First-principles data

Crystal & System & Functional & Remark & Initial-state part of the Ti 2p3/2 shift (relative to Ti bonded to 4 N in gaseous Ti(NMe2)4) [eV] \\
\hline
OH- and H-passivated Ge(100)-2×1 (one of each per dimer, OH lining one side of the row and H the other) & Ti atom (in C6H18N3Ti; bonded to 3 N, and to O of the surface) of the adsorbed product of the step O-H* + Ti(NMe2)4 → O-Ti(NMe2)3* + HNMe2, coverage 0.78 per nm² & r²SCAN ΔSCF on r²SCAN+rVV10 geometries & not checked against measurements; the product may have lower forms; less sure for a transition metal in a compound & 0.95 \\